First-principles data

| Compound | Symmetry | Case | Functional | Computed band gap [eV] |
|---|---|---|---|---|
| CaMgP2Se6 | R3, rhombohedral | 2D slab, 3 monolayers | rVV10 | 1.9 |